First-principles data

HSE06+SOC predicts that n-type carriers in InS (indium monosulfide) [P-6m2] has a largest ratio of power factor to scattering time at 600 K with a thermopower of at least 100 μV/K in magnitude of 4.8 ×10¹⁰ W/(m K² s).

DFT-r2SCAN gives ZnRuO4 [P2/c] (at 300 kelvin) an a-axis phonon thermal conductivity κph of 4.3 W m⁻¹ K⁻¹, a phonon thermal conductivity along b of 3.5 W m⁻¹ K⁻¹ and a lattice part of the thermal conductivity along c of 7.5 W m⁻¹ K⁻¹.

r2SCAN+SOC predicts that BaPt [P63/mmc] (remark: The undoped crystal's own electrons and holes change the coefficient by 10 μV/K or more up to 10²¹ per cm³ at 300 K, up to 10²¹ at 600 K and up to 10²¹ at 900 K, and the second set's often at heavier doping and lower temperature too. Those values, of which some even have their sign reversed, hang on the overlap, and on giving electrons and holes the same relaxation time. HSE06 gives these bands no gap) has an undoped Seebeck coefficient α at 300 K (scattering rate ∝ DOS) of -3 uV/K, an undoped Seebeck coefficient α at 600 K (scattering rate ∝ DOS) of 4 uV/K and an undoped Seebeck coefficient α at 900 K (scattering rate ∝ DOS) of 8 uV/K.

DFT-r2SCAN predicts that Rb3AuGe4 [Pmmn] has a Rb RMS displacement per axis at 298 K of 0.197 Å, an Au RMS displacement per axis at 298 K of 0.139 Å and a Ge RMS displacement per axis at 298 K of 0.148 Å.

DFT-r2SCAN predicts that InVO4 [Cmcm] has a mean linear CTE at 300 K of 4.8 ppm/K, an average linear CTE (300–1000 K) of 6.0 ppm/K, a fully quasi-harmonic thermal expansion coefficient at 300 K of 4.9 ppm/K, a Grüneisen parameter γ at 300 K of 0.51, a thermal pressure coefficient at 300 K of 1.1 MPa/K and a ΔVZP/V_static of 0.62 % of volume.

DFT-HSE06 gives Rb4B9S9 [P-1] an optical dielectric constant of 3.30, a n of 1.82, a birefringence of 0.077, a sub-bandgap reflectance of 0.084 and a high-frequency polarizability α∞ of 51.6 Å³ per formula unit.

DFT-r2SCAN gives Cu2HfTe2Se [C2/m] (at 600 kelvin) a cubic anharmonic force as a percentage of the harmonic force at classical thermal displacements of 30, a % of heat-carrying phonon scattering from 4ph processes of 13 and a percentage of lattice thermal conductivity from wave-like tunnelling of 10.

HSE06+SOC gives rock-salt SnS [Fm-3m] a Seebeck coefficient S of the undoped material at 300 K of -47 uV/K, a Seebeck coefficient S of the undoped material at 600 K of -25 uV/K and a Seebeck coefficient S of the undoped material at 900 K of -13 uV/K.

DFT-r2SCAN gives CuAu-ordered GaAlN2 a dω_max/dP of 4.2 cm-1/GPa, a Grüneisen parameter of the highest-frequency mode of 1.20, a min. Grüneisen γ (modes ≥ 50 cm-1) of 0.24 and a bulk modulus B of 204 GPa.

DFT-HSE06 predicts that Ca3Si9B36C [R3m] has an optical dielectric constant of 8.27, a n of 2.88, a birefringence of 0.064, a sub-bandgap reflectance of 0.234 and a high-frequency polarizability α∞ of 83.2 Å³ per formula unit.

HSE06+SOC predicts that primitive-mixed CuAu CZTS has an undoped Seebeck coefficient α at 600 K (scattering rate ∝ DOS) of -813 uV/K and an undoped Seebeck coefficient α at 900 K (scattering rate ∝ DOS) of -554 uV/K.

DFT-r2SCAN predicts that κ-Zr9Mo4O3 (at 600 kelvin) (remark: metallic, and in good metals electrons carry most of the heat; the lattice part leaves out scattering by electrons, so may be too high) has a lattice thermal conductivity of 4.9 W m⁻¹ K⁻¹, an isotopically pure lattice thermal conductivity of 5.1 W m⁻¹ K⁻¹, a phonon thermal conductivity κph in grains of size 100 nm of 3.5 W m⁻¹ K⁻¹, a phonon thermal diffusivity Dph of 2.1 mm²/s, an isochoric heat capacity per unit volume of 2.34 MJ/(m³ K) and an anharmonic phonon line width in % of frequency (heat-capacity-weighted average) of 1.8.

DFT-r2SCAN predicts that Rb2PtC2 [P-3m1] has an avg. on-site spring constant k of Rb of 30 N/m, an avg. on-site spring constant k of Pt of 218 N/m and an avg. on-site spring constant k of C of 508 N/m.

r2SCAN+SOC predicts that holes in Pb8Zn(BO3)6 [R-3] has a Seebeck coefficient at 900 K and a carrier concentration of 1e+18 cm⁻³ of 778 uV/K, a Seebeck coefficient at 900 K and a carrier concentration of 1e+19 cm⁻³ of 579 uV/K, a Seebeck coefficient at 900 K and a carrier concentration of 1e+20 cm⁻³ of 381 uV/K and a Seebeck coefficient at 900 K and a carrier concentration of 1e+21 cm⁻³ of 184 uV/K.

r2SCAN+SOC predicts that holes in Ag3SnP7 [P21/m] (remark: The undoped crystal's own electrons and holes change the coefficient by 10 μV/K or more up to 10¹⁸ per cm³ at 600 K and up to 10¹⁹ at 900 K, and the second set's often at heavier doping and lower temperature too. Those values hang on the gap, and on giving electrons and holes the same relaxation time. r2SCAN usually makes a gap too narrow. HSE06 gives these bands a gap of 1.09 eV) has a Seebeck coefficient at 600 K and a carrier concentration of 1e+18 cm⁻³ of 602 uV/K, a Seebeck coefficient at 600 K and a carrier concentration of 1e+19 cm⁻³ of 424 uV/K, a Seebeck coefficient at 600 K and a carrier concentration of 1e+20 cm⁻³ of 236 uV/K and a Seebeck coefficient at 600 K and a carrier concentration of 1e+21 cm⁻³ of 86 uV/K.

DFT-HSE06 predicts that FeB2 [Pnma] has an optical dielectric constant of 30.1, a n of 5.48, a birefringence of 1.678, a sub-bandgap reflectance of 0.478 and a high-frequency polarizability α∞ of 4.59 Å³ per formula unit.

DFT-r2SCAN gives Ag2MgSiS4 [I-42m] an Ag c-axis RMS displacement at 298 K of 0.146 Å, an rms thermal displacement of Ag atoms normal to the c axis at 298 K of 0.195 Å, a Mg c-axis RMS displacement at 298 K of 0.140 Å, an rms thermal displacement of Mg atoms normal to the c axis at 298 K of 0.120 Å, a Si c-axis RMS displacement at 298 K of 0.102 Å and an rms thermal displacement of Si atoms normal to the c axis at 298 K of 0.097 Å.

DFT-r2SCAN predicts that alpha-magnesium arsenide has a maximum polar LO phonon wavenumber of 327 cm⁻¹.

HSE06+SOC gives stannite Ag2CdSnSe4 a ni(600 K) of 1.9e+16 cm^-3 and a ni(900 K) of 3.6e+17 cm^-3.

DFT-r2SCAN predicts that Nb3B4 [Immm] has a dω_max/dP of 4.3 cm-1/GPa, a Grüneisen parameter of the highest-frequency mode of 1.65, a min. Grüneisen γ (modes ≥ 50 cm-1) of 1.25 and a bulk modulus B of 283 GPa.

r2SCAN+U predicts that MnAs2O4 [P42/mbc] (at 300 kelvin) has an a-axis phonon thermal conductivity κph of 2.9 W m⁻¹ K⁻¹, a phonon thermal conductivity along b of 2.9 W m⁻¹ K⁻¹ and a lattice part of the thermal conductivity along c of 6.2 W m⁻¹ K⁻¹.

DFT-HSE06 gives WMo2Te2Se4 [P3m1] an optical dielectric constant of 12.6, a n of 3.55, a birefringence of 1.569, a sub-bandgap reflectance of 0.314 and a high-frequency polarizability α∞ of 39.1 Å³ per formula unit.

DFT-r2SCAN gives NdBO3 (neodymium orthoborate) [P-1] a mass-specific isochoric heat capacity at 298 K of 0.405 kJ/(kg K).

r2SCAN+SOC predicts that holes in BaAgBi [P63/mmc] (remark: The undoped crystal's own electrons and holes change the coefficient by 10 μV/K or more up to 10¹⁹ per cm³ at 300 K, up to 10¹⁹ at 600 K and up to 10²⁰ at 900 K, and the second set's often at heavier doping and lower temperature too. Those values, of which some even have their sign reversed, hang on the overlap, and on giving electrons and holes the same relaxation time. r2SCAN can close a real gap) has a maximum power factor divided by relaxation time at 300 K of 2.3 ×10¹⁰ W/(m K² s), a maximum power factor divided by relaxation time at 600 K of 5.0 ×10¹⁰ W/(m K² s) and a maximum power factor divided by relaxation time at 900 K of 9.4 ×10¹⁰ W/(m K² s).